When Co₄LiGaGe₂ [P4/nmm] (superlattice with a 2 + 2 repeat) is calculated with PBEsol+SOC, the average DOS within approximately ±0.4 eV of the Fermi level is 0.571 states/eV per atom, the maximum spin magnetic moment on a single atom is 0.372 Bohr magnetons and the largest magnitude of the atomic orbital moment μ_L is 0.021 Bohr magnetons.

We ran SCAN+rVV10 on ZrNbC [P3̄m1] (superlattice with a 4 + 4 repeat) and found that its average DOS within approximately ±0.4 eV of the Fermi level is 0.653 states/eV per atom.

When Ba2ScBiN6 [P4/mmm] (1 + 1 superlattice) is calculated with HISS (remark: doubtful: the cells may be in different spin or electronic states, so their differences needn't come from the stated change), the average DOS within approximately ±0.4 eV of the Fermi level is 0.619 states/eV per atom.

When HfNbSe2Te2 [P3m1] is calculated with rMGGAC, the average DOS within approximately ±0.4 eV of the Fermi level is 0.415 states/eV per atom.

When RuC [P-6m2] is calculated with PBEsol, the average DOS within approximately ±0.4 eV of the Fermi level is 0.589 states/eV per atom.

When NbMoWAl [P4/mmm] (2 + 2 superlattice) is calculated with mBEEF, the average DOS within approximately ±0.4 eV of the Fermi level is 0.798 states/eV per atom.

We ran LDA on Ta₈MnFeP₂ [P422] (superlattice with a 1 + 1 repeat) and found that its average DOS within approximately ±0.4 eV of the Fermi level is 0.912 states/eV per atom, its spin polarization near the Fermi level is -2.23 % and its maximum spin magnetic moment on a single atom is 0.320 Bohr magnetons.

We ran PBEsol on WIr₅ [Cmmm] and found that its average DOS within approximately ±0.4 eV of the Fermi level is 0.659 states/eV per atom.

We ran r2SCAN on IrRhGe2 [P21/c] (2 + 2 superlattice) and found that its average DOS within approximately ±0.4 eV of the Fermi level is 0.471 states/eV per atom.

We ran HSE12s on Zr4TeSe [C2/m] and found that its average DOS within approximately ±0.4 eV of the Fermi level is 0.454 states/eV per atom.

We ran r2SCAN on Ge2SnPbC2 [Pmm2] (2 + 2 superlattice) (remark: doubtful: the cells may differ in a second way, such as a distortion that only some of them made, so their differences needn't come from the stated change) and found that its average DOS within approximately ±0.4 eV of the Fermi level is 0.281 states/eV per atom.

When TiWMoCo [Imm2] is calculated with PBEsol, the average DOS within approximately ±0.4 eV of the Fermi level is 1.040 states/eV per atom, the spin polarization near the Fermi level is 4.69 % and the maximum spin magnetic moment on a single atom is 0.870 Bohr magnetons.

When Ti₂SnP [P6₃/mmc] is calculated with WC, the average DOS within approximately ±0.4 eV of the Fermi level is 0.729 states/eV per atom.

We ran PBEsol on Nb₁₀CuAg [Cmmm] (superlattice with a 1 + 1 repeat) and found that its average DOS within approximately ±0.4 eV of the Fermi level is 0.975 states/eV per atom.

We ran r2SCAN on BaSrAu₃Al₄As [P4̄m2] (superlattice with a 2 + 2 repeat) and found that its average DOS within approximately ±0.4 eV of the Fermi level is 0.450 states/eV per atom.

When Ti [Im-3m] is calculated with PBEsol, the average DOS within approximately ±0.4 eV of the Fermi level is 2.180 states/eV per atom.

When ZrTl₃Cd₃ [R3m] (superlattice with a 2 + 2 repeat) is calculated with HSE06, the average DOS within approximately ±0.4 eV of the Fermi level is 0.342 states/eV per atom.

When BaNiPdGa [P2/m] (superlattice with a 1 + 1 repeat) is calculated with optPBE-vdW, the average DOS within approximately ±0.4 eV of the Fermi level is 0.566 states/eV per atom.

When delta-Pd₂Al₃ is calculated with SOGGA, the average DOS within approximately ±0.4 eV of the Fermi level is 0.242 states/eV per atom.

When MoAu₃ [I4/mmm] is calculated with LDA, the average DOS within approximately ±0.4 eV of the Fermi level is 0.939 states/eV per atom, the spin polarization near the Fermi level is 11.13 % and the maximum spin magnetic moment on a single atom is 0.520 Bohr magnetons.

We ran LDA on Zr2Fe [I4/mmm] and found that its average DOS within approximately ±0.4 eV of the Fermi level is 1.164 states/eV per atom, its spin polarization near the Fermi level is 0.24 %, its maximum spin magnetic moment on a single atom is 0.365 Bohr magnetons, its magnetocrystalline anisotropy energy (MAE, easy axis positive) is 0.015 meV per atom, its MAE per unit volume (positive for easy-axis anisotropy) is 0.142 MJ/m³ and its orbital moment m_orb of the most strongly magnetic element is 0.015 Bohr magnetons.

We ran HSE12 on B1 indium arsenide and found that its average DOS within approximately ±0.4 eV of the Fermi level is 0.410 states/eV per atom.

We ran PBEsol on CoFeAl₄ [P4/mmm] and found that its average DOS within approximately ±0.4 eV of the Fermi level is 0.407 states/eV per atom, its spin polarization near the Fermi level is -16.48 %, its Hill shear modulus is 89.59 GPa, its E_VRH is 225.0 GPa, its single-crystal elastic constant C11 is 208.8 GPa and its single-crystal elastic constant C12 is 146.4 GPa.

We ran PBEsol on AuAlZn [P4/mmm] (superlattice with a 4 + 4 repeat) and found that its average DOS within approximately ±0.4 eV of the Fermi level is 0.312 states/eV per atom.

We ran r2SCAN on BaAg₂As₂ [I4/mmm] and found that its average DOS within approximately ±0.4 eV of the Fermi level is 0.327 states/eV per atom.

We ran r2SCAN on PdPtIn₃Ga [Pma2] (superlattice with a 2 + 2 repeat) (remark: doubtful) and found that its average DOS within approximately ±0.4 eV of the Fermi level is 0.359 states/eV per atom.

We ran r2SCAN+D3(BJ) on TiV3 [P4/nmm] and found that its average DOS within approximately ±0.4 eV of the Fermi level is 1.568 states/eV per atom.

When CoSnPb [P4/mbm] (superlattice with a 1 + 1 repeat) is calculated with PBEsol, the average DOS within approximately ±0.4 eV of the Fermi level is 0.743 states/eV per atom.

When pyrite-type ruthenium dioxide is calculated with revTPSS, the average DOS within approximately ±0.4 eV of the Fermi level is 0.527 states/eV per atom.

When Ti2MgZnGa2 [P-6m2] (1 + 1 superlattice) is calculated with r2SCAN, the average DOS within approximately ±0.4 eV of the Fermi level is 0.496 states/eV per atom, the Hill shear modulus is 73.47 GPa, the E_VRH is 178.5 GPa, the Hill-averaged Poisson ratio is 0.215, the aggregate compressional wave velocity V_P is 6.001 km s⁻¹ and the polycrystalline transverse sound velocity is 3.616 km s⁻¹.

When Y₃Sc₃Zn₂N₂ [R3̄m] (superlattice with a 2 + 2 repeat) is calculated with LDA, the average DOS within approximately ±0.4 eV of the Fermi level is 0.806 states/eV per atom.

We ran rMS-RPBEl on NbNiPt [Pmmm] (superlattice with a 1 + 1 repeat) and found that its average DOS within approximately ±0.4 eV of the Fermi level is 0.696 states/eV per atom.